## interstitial-type O defect near the boundary of non-crystalline HfO2 on non-crystalline In2O3, 2.4 Å into amorphous HfO2 from interface 1, bonded to 1 Hf + 2 O at charge +2 and to 2 Hf + 2 In at charge -2
r²SCAN results
remark: one site in one model; shallow levels aren't counted; the defect moves or rebonds away from this site
equilibrium trap charge state with E_F at E_v of a-In2O3: 1 e
defect charge state with the Fermi level at the conduction band edge of amorphous In2O3: -2 e

## CoCp(CO)2 adsorbed on bare GaN(10-10), adsorbed without dissociation, 1.01/nm²
HSE06-D3//r2SCAN+rVV10 results
remark: not checked against measurements
adsorption energy E_ads (negative = exothermic): -2.83 eV

## bare Ta(110) surface, ordered monolayer of the carboxylic acid C7HF5O2 (R-COOH → RCOO* + ½ H2, R = pentafluorophenyl), molecules packed at 3.26 per nm², 2 to a cell
BEEF-vdW on rev-vdW-DF2 geometries results
remark: not checked against measurements
work function of the bare surface: 5.00 eV

## amorphous phase of GeS2, reaction Ge-S + H2S → Ge-SH + H-S of one molecule with one Ge-S bond, in the product structure for one 2.15 Å bond of the attacked GeS3 unit, selected for low transition-state energy, the leaving S bridging 2 Ge at an angle of 105°
r2SCAN+rVV10 results
remark: a learned potential made the glass; the attacked bond doesn't fully break
Ge···S separation of the attacked centre and the leaving atom: 2.40 angstrom
internuclear distance r between the attacked germanium and the sulfur of the attacking molecule: 2.18 angstrom
S–H distance (S from the molecule, H the transferred atom): 3.17 angstrom
distance of the transferred hydrogen atom from the leaving sulfur atom: 1.36 angstrom

## TiN(001)/HfO2(010)/TiN(001) heterostructure with HfO2 in the monoclinic phase, Ti atom (bonded to 5 N at 1.97 to 2.12 Å and 1 F at 2.37 Å; bonded to the added F; 2.2 Å into the electrode from the electrode's outer plane) at interstitial F (2.3 Å into the electrode from the electrode's outer plane) in a stack
r2SCAN ΔSCF results
remark: atoms' shifts narrowly missed their lab check; one small model of the interface; the stack has a lower, rebuilt form; includes a wider rearrangement of the stack; atoms move off their sites
Ti 2p BE shift vs. the same atom without the defect: -0.14 eV

## GaCl2(H2O)-AsH2 + Br2 reaction in water (Ga–As bond oxidation, cluster model of GaAs), stepwise oxidation mechanism, 3 additional explicit waters, etchant concentration 1 mol/L
LC-ωPBE-D3(BJ)/SMD//B3LYP-D4 results
remark: this method missed its lab check; the metal has fewer neighbors than in many solids, so may react far more easily than its film; the metal may hold too few waters; ωB97M-V's barriers on metals are below measured ones
free energy of activation ΔG_act (25 °C, max. rise from reactants or any prior minimum): 1.3 kJ/mol
log10(k_Eyring/s⁻¹) per bond at 25 °C with 1 mol/L etchant: 12.6

## amorphous SiO2 with one OH group to six Si (modelled as Si36O75H6), reaction Si-O + H2S → Si-SH + H-O of one molecule with one Si-O bond, at one 1.61 Å bond picked for a low transition state, with the attacked Si bonded to 4 O, and the leaving O to 2 Si at an angle of 140° to the bond
r2SCAN on r2SCAN+rVV10 geometries results
remark: not checked against measurements; the glass is a bond-switching model
insertion energy of the intact molecule from the gas phase to a site beside the bond in the empty glass: -0.19 eV

## a-SiO2 (4.1 OH/nm²), reaction O-Si(NCO)3* + H2O → O-Si(NCO)2(OH)* + HNCO (co-reactant's ligand exchange; following O-H* + Si(NCO)4 → O-Si(NCO)3* + HNCO; the grafted Si is bonded to one O of the surface), periodic cell with a 1.45 nm² cross section
r2SCAN+rVV10 results
remark: one patch of a glass that a learned potential made
TS bond length of the new Si-O bond: 1.71 angstrom
TS bond length of the new H-O bond: 1.21 angstrom
TS bond length of the new H-N bond: 1.31 angstrom
transition-state O-H bond length, shorter of the two bonds broken: 1.17 angstrom
interatomic O-H distance at the TS for the longer of two bonds that break: 1.20 angstrom
saddle-point distance R(Si···N) of the bond broken in the reaction: 2.00 angstrom

## bare wurtzite ZnO(10-10) surface, surface O atom (bonded to H and 3 Zn; 0.1 Å below the adsorbate-free surface's top heavy atom) beside reacted acetylacetone (enol) (split into C5H7O2 (on Zn) and H (on O)), 0.75 nm⁻² coverage
PBEsol ΔSCF on r2SCAN+rVV10 geometries results
remark: other products may be lower
binding energy E_b of the oxygen 1s level with respect to the vacuum level of the surface without adsorbates (calibrated to one measured line): 537.51 eV
ΔE_B(O 1s) relative to the substrate line: 1.89 eV

## HfN (space group Fm-3m), In on Hf's site
r²SCAN results
remark: not checked against measurements
defect formation energy of dissolved In, chemical potentials fixed by bulk In and bulk Hf: 5.08 eV

## In-Ga-Zn oxide (amorphous, 4:1:1 metal atomic ratio), O atom (bonded to 3 In and 1 Zn; 3.34 Å from the defect) at interstitial H (charge +1; as a hydroxyl; nearest metals In at 2.4 Å, In at 2.6 Å, In at 2.7 Å, Ga at 2.8 Å and Ga at 2.8 Å)
r²SCAN results
remark: not checked against measurements; a learned potential made the glass; includes a lasting rearrangement of the glass; without the cell's charged background, about 0.2 eV higher per unit of positive charge; with the core hole its sign may differ
initial-state O 1s binding energy relative to the average for oxygen in the defect-free film: 0.29 eV
O 1s binding energy shift without final-state effects, relative to the same atom in the absence of the defect: 0.26 eV

## alpha-Al2O3 (space group R-3c), La on Al's site next to Mg on Al's site, charge 0, spin 1/2, about C1 symmetry, nucleus: Mg with 6 O at 1.89 to 2.27 Å, part of the defect, 2.27 Å from the atom with the most spin
HSE06 results
remark: the sign means little, as η is near 1
e²qQ/h for ²⁵Mg: 8.80 MHz
η_Q: 1

## magnesia (MgO), tin interstitial (Sn_i), at the global minimum of its migration energy profile
HSE06 results
remark: not checked against measurements
lowest principal elastic dipole moment at charge +4 and E_F = E_v (positive sign: defect expands the lattice): 37.2 eV
elastic dipole tensor, middle principal component, q = +4, E_F at VBM, positive if the defect expands the lattice: 37.3 eV
largest principal value of the elastic dipole tensor in charge state +4 with the Fermi level at the VBM (positive for lattice expansion): 39.7 eV

## GaF3(01-12) carrying one additional GaF3 formula unit, reaction Ga(NMe2)* + 2 F* → GaF2(NMe2)(g) at the added Ga atom (originally bonded to 6 F), lateral cell area of 2.01 nm²
rev-vdW-DF2//r2SCAN+rVV10 results
remark: not checked against measurements; a state may be metastable
energy cost of releasing the etch product from the surface into the gas phase: 2.79 eV

## IrAl (CsCl prototype), Σ3 (111)[1-10] symmetric tilt grain boundary, Zr on Al site, most stable site, solute coverage of 1 atom per 0.62 nm²
r²SCAN results
minimum Zr-Ir distance from the solute: 2.80 angstrom
minimum Zr-Al distance from the solute: 3.16 angstrom
Bader charge on the Zr solute atom: 1.85 e
Voronoi polyhedral volume of the Zr solute atom: 18.0 Å3

## bare monoclinic ZrO2(-111), C atom (bonded to 2 H and 2 C) of intact adsorbed EtCOOH, coverage 0.75 per nm²
r2SCAN ΔSCF on r2SCAN+rVV10 geometries results
remark: not checked against measurements; at best metastable, as a reacted form is lower; a bond of the surface opens
core-level C 1s binding-energy shift (relative to C bonded to 2 H and 2 C in gaseous EtCOOH): -1.51 eV
initial-state part of the C 1s shift (relative to C bonded to 2 H and 2 C in gaseous EtCOOH): -0.26 eV
final-state (screening) part of the C 1s shift (relative to C bonded to 2 H and 2 C in gaseous EtCOOH): -1.25 eV

## one Kr atom on free-standing monolayer 1H-MoS2 with a hole of one ring (three Mo and three S columns)
r2SCAN+rVV10 results
remark: r2SCAN+rVV10 missed its lab check on the few such cases measured; the empty sheet may be in a higher spin state
physisorption energy E_phys (negative if exothermic): -0.410 eV

## HZO (HfZrO4) (space group Pc, #7), complex formed by a hydrogen interstitial and hafnium-site tungsten (H_i–W_Hf), net spin moment: 1 μB for charge +2, 2 μB for charge +1, metastable defect configuration for charge +2
r²SCAN results
remark: the pair isn't bound at some charges; the host also self-traps holes; such barriers missed their lab check, and real ones can be far lower
activation barrier for capture of a hole at charge +1, Marcus model: 0.78 eV

## hydroxylated monoclinic HfO2(-111) surface (2.3 terminal OH/nm², 2.3 bridging OH/nm²), N atom (in C6H17HfN3; bonded to 2 C and Hf) of the adsorbed product of the step O-Hf(NMe2)3* + O → O-Hf(NMe2)2(NMeCH2)* + OH (earlier: Hf(NMe2)4 binds at O-H and loses NMe2 as HNMe2), 0.76 nm⁻² coverage
PBEsol ΔSCF on r2SCAN+rVV10 geometries results
remark: its lab check passed, but had no case like this; the product may have lower forms
binding energy E_b of the nitrogen 1s level with respect to the vacuum level of the surface without adsorbates (calibrated to one measured line): 402.86 eV

## In-Ga-Zn oxide (amorphous, 10:1:1 metal atomic ratio), In atom (bonded to 6 O; 3.64 Å from the defect) at interstitial H (charge -1; as a hydroxyl; nearest metals In at 2.5 Å, In at 2.7 Å, In at 2.8 Å, Ga at 2.8 Å and Ga at 2.9 Å)
r²SCAN results
remark: not checked against measurements; a learned potential made the glass; it may ionize in a larger cell; metals trap two of the electrons, and in HSE06 such forms are almost never as stable as charge +1; without the cell's charged background, about 0.2 eV higher per unit of positive charge; with the core hole its sign may differ
initial-state In 1s binding energy relative to the average for indium in the defect-free film: -0.12 eV
In 1s binding energy shift without final-state effects, relative to the same atom in the absence of the defect: 0.22 eV

## interstitial W in amorphous HfAl2O5, q = 0, average of the lowest-energy sites of the cells
r²SCAN results
remark: this method missed its lab check; a learned potential made the glass
shortest interatomic distance from W: 2.00 angstrom

## molybdenum segregated at the Ru(0001)∥N-terminated WC-type TaN(0001) coincidence interface, 1 solute per 1.01 nm², 16:13 surface unit cell match, twist angle 13.9°, TaN strain 2.2% and 2.2%
PBEsol results
remark: the same calculation in r2SCAN missed its lab check; an idealized interface, with no sites tried inside the TaN; the fracture surfaces are metastable
Rice-Wang change in cleavage work per impurity atom (negative when embrittling), impurity left on the Ru side of the cleaved interface: 0.58 eV

## bare Ru(0001) surface, ordered monolayer of the carboxylic acid C7HF5O2 (R-COOH → RCOO* + ½ H2, R = pentafluorophenyl), molecules packed at 3.97 per nm², 2 to a cell
rev-vdW-DF2 results
remark: this kind of calculation missed its lab check; such changes were mostly too negative
ΔΦ: -0.02 eV

## niobium arsenide (NbAs) (space group I4_1md, #109), unsupported (112) film with a thickness of 0.68 nm, made, [1-10] transport at 300 K, asymmetrically terminated film of 6 atomic planes, Nb-terminated top side decorated with ordered O adatoms at an areal density of 3.2 nm⁻²
RPBE on rescaled r2SCAN geometries results
remark: not checked against measurements; functionals differ widely on its moments; another spin state competes; for the clean film: very sensitive to the Fermi level
ballistic conductance relative to the clean film along the same crystal direction: 1.95

## second intermediate in the aqueous cleavage of the Si-O bond of SiF3-OSiH3 (a cluster model of SiO2) by water (helped by acetic acid), 3 further explicit waters, etchant at 1 mol/L, associative path; at this point: adduct
B3LYP-D4/C-PCM results
Si(central)–O(leaving) bond length: 1.738 angstrom

## F dopant at the O site of amorphous Ga-Zn-O with cation ratio Ga:Zn = 5:1, site-averaged (n = 3), defect anion environment 1 Ga + 1 Zn, E_F at the conduction band minimum, reference states ½F2 and ½O2
HSE06 results
remark: a learned potential made the glass; not checked against measurements
E^f (q = -1): 0.06 eV

## surface reaction CF3C(O)2CC(CF3)O_ads → CF3C(O)CC(CF3)O_ads + O_ads on single-crystal Rh(100)
harmonic transition-state theory on optB88-vdW//rev-vdW-DF2 results
remark: the same calculation in rev-vdW-DF2 missed its lab check on barriers
log10 of the forward rate coefficient in s⁻¹ at 200 °C: 11.7
log10 of the forward rate coefficient in s⁻¹ at 300 °C: 12.0
log10 of the forward rate coefficient in s⁻¹ at 400 °C: 12.2
log10 of the reverse rate constant in s⁻¹ at 300 °C, per site at unit coverages: 2.8

## Ga2O3 (amorphous), Ga atom (bonded to 6 O; 3.70 Å from the defect) at interstitial H (charge -1; as H on metal; nearest metals Ga at 1.6 Å, Ga at 2.8 Å, Ga at 2.9 Å, Ga at 3.0 Å and Ga at 3.2 Å)
r²SCAN results
remark: such values missed their lab check; a learned potential made the glass; usually not the lowest form at this charge
⁷¹Ga quadrupole coupling constant (C_Q): -19.4 MHz
asymmetry parameter η of the electric field gradient tensor: 0.60

## V_O with 2 added F near the m-HfO2(001)/a-SiO2 interface, distance to interface 1 = 5.9 Å, in m-HfO2
HISS results
remark: one site in one model; its depth differs with its charge; the same calculation in HSE06 missed its lab check
E_t − E_V (+1/0, m-HfO2): 2.01 eV
E_t − E_V (0/-1, m-HfO2): 6.38 eV
E_t − E_V (-1/-2, m-HfO2): 6.45 eV

## Ge(100)-2×1 saturated with one OH and one H per dimer (OH groups aligned on one side of the row), band of the Ge-O stretch of OH bonded to Ge (4 modes per cell) at the reacting site before the step O-H* + SiMe3(NMe2) → O-SiMe3* + HNMe2, lateral cell size 1.3 nm²
PBEsol results
remark: not checked against measurements
IR intensity per cell from the dynamic dipole normal to the surface: 95 km/mol

## subsurface F interstitial at the Al-terminated θ-CuAl2(001) surface, 1.4 F/nm², most stable site at a depth of 2.15–5 Å
rev-vdW-DF2 results
F local vibrational mode (LVM) frequency, lowest of three, host frozen: 135 cm⁻¹
second lowest of the three F normal-mode frequencies in a rigid host: 204 cm⁻¹
largest of the three fluorine vibration frequencies in the rigid-lattice approximation: 511 cm⁻¹

## an antiparallel bilayer of CdI2-type ZnI2 sliding from AbC AcB to AbC BaC stacking, sites lettered from the bottom, anions in capitals
LDA results
remark: not checked against measurements
2D stiffness coefficient C11 of a single layer: 42.5 N/m
2D stiffness coefficient C12 of a single layer: 14.8 N/m